Compound	Space group	Case	Method	Remark	Result
hafnium vanadium iodide (HfVI6)	C2/m	biaxial ε_∥ = +0.75%, (0001) plane	CHGNet 0.3.0+D3(BJ) (machine-learned potential)	-	volume per atom 34.2 Å³ per atom
B2 NiMn	-	[110] axis strained uniaxially by +0.8%	HSEsol	-	density of states within about 0.2 eV of the Fermi energy 0.130 states/eV per atom; spin polarization P close to the Fermi level 100 %; maximum site-projected spin moment 4.033 Bohr magnetons; strain energy 0.456 meV atom⁻¹; tension-positive uniaxial stress 1.720 GPa
CsHSe	P2_1/m	-	MACE-MPA-0 (machine-learned potential)	doubtful: it relaxed to a cell whose proportions differ from the given one's by over 8%	G_Hill 5.60 GPa; Young's modulus E in the Hill approximation 14.58 GPa; Poisson's ratio from the Hill-averaged bulk and shear moduli 0.302; aggregate compressional wave velocity V_P 2.348 km s⁻¹; transverse sound velocity v_t of the polycrystalline aggregate 1.250 km s⁻¹; elastic Debye temperature θ_D 129.8 K
Ni3Sn-type LaAl3	P6_3/mmc	-	WC	doubtful	density of states within about 0.2 eV of the Fermi energy 0.317 states/eV per atom
Sr2ZnPAs	P2_1/m	-	hybrid DFT (HSE06)	-	mean interatomic distance between zinc and its 3 nearest neighbouring atoms 2.451 Å
CdBe3S3Se	Pmm2	under uniaxial strain of +3% in the [100] direction, other dimensions fixed	TM	-	strain energy 6.532 meV atom⁻¹; tension-positive uniaxial stress 4.105 GPa
thallium silver selenide (TlAgSe)	P4/nmm	-	DFT (r2SCAN)	-	lowest optical phonon frequency at Γ (imaginary shown as negative) 30.76 cm^-1
YMnPb intermetallic	P6_3/mmc	lattice fixed to that of ScMnPb	DFT (PBEsol)	-	lowest optical phonon frequency at Γ (imaginary shown as negative) 82.70 cm^-1
iridium boride (IrB)	Cmcm	-	DFT (r2SCAN)	-	volume per atom 11.5 Å³ per atom
titanium tungsten carbide (TiW2C2)	Immm	-	RPA@r2SCAN	-	formation enthalpy -0.32 eV/atom
Pt3Cd2Cu intermetallic	P-3m1	-	MACE-MPA-0 (machine-learned potential)	without LO-TO splitting	highest Γ-point phonon frequency 219 cm^-1
Ba3B2Ti3O12	P-62m	-	DFT (r2SCAN)	without LO-TO splitting	highest Γ-point phonon frequency 1327 cm^-1
TiNb2Mo5 intermetallic	I4/mmm	-	AM05	-	volume per atom 15.7 Å³ per atom
AgMg3Zn2 intermetallic	Amm2	-	hybrid DFT (HSE06)	-	B_0 53 GPa
YPd intermetallic	Cmcm	[010] axis strained uniaxially by +2.4%	vdW-DF	doubtful	strain energy 3.211 meV atom⁻¹
P2Te5	Fdd2	-	DFT (r2SCAN)	doubtful: it relaxed to a cell whose proportions differ from the given one's by over 8%	mean clamped-ion dielectric constant 6.807; polarization-averaged long-wavelength refractive index 2.609
GeCu2O4	Fddd	-	DFT (r2SCAN)	-	volume per atom 10.8 Å³ per atom
indium gallium arsenide (InGa3As4)	P-4m2	-	PET-MAD-S 1.6 (machine-learned potential)	-	volume per atom 24.2 Å³ per atom
platinum antimonide (Pt3Sb)	P6_3/mmc	-	MS-B86bl	-	density of states within about 0.2 eV of the Fermi energy 0.735 states/eV per atom
scandium germanide (Sc2Ge)	P6_3/mmc	-	DFT (LDA)	-	density of states within about 0.2 eV of the Fermi energy 1.389 states/eV per atom
Mg3MnFe2Pt6 intermetallic	Cmmm	-	hybrid DFT (HSE06)	not the ground state; doubtful: the run may have ended in a false, metastable or unconverged electronic or spin state	net magnetization 1.03 μB per atom
gallium aluminum selenide (Ga7AlSe8)	P3m1	-	HSE06+D3(BJ)	-	calculated energy gap 1.60 eV
BAl3P3As	Pmm2	-	DFT (r2SCAN)	-	formation enthalpy -0.44 eV/atom
PbCd3Se3Te	Pmm2	biaxial ε_∥ = +1.5%, (010) plane	DFT (PBEsol)	-	volume per atom 32.5 Å³ per atom
cadmium aluminum boride (CdAlB4)	Immm	-	DFT (PBEsol)	-	B_0 175 GPa
GeSiO4	Cmmm	-3% biaxial strain in the (001) plane	DFT (PBEsol)	-	volume per atom 8.3 Å³ per atom
Li4CuNBrCl	Imm2	biaxial ε_∥ = -1%, (010) plane	hybrid DFT (HSE06)	-	calculated lowest direct band-gap energy E_dir 2.343 eV
Co3CuAl2 intermetallic	P4mm	biaxial ε_∥ = +1.5%, (001) plane	DFT (r2SCAN)	-	volume per atom 11.7 Å³ per atom
Cd3HgSe3Te	Cm	-	SOGGA11	-	formation enthalpy -0.50 eV/atom
Zr6WPt	I4/mmm	-	optB88-vdW	-	density of states within about 0.2 eV of the Fermi energy 1.142 states/eV per atom
LiZrRuAs	F-43m	-	PET-OMAD-S (machine-learned potential)	-	B_0 144 GPa
TiCoAl intermetallic	I4mm	-	DFT (LDA)	-	elastic Debye temperature θ_D 521.3 K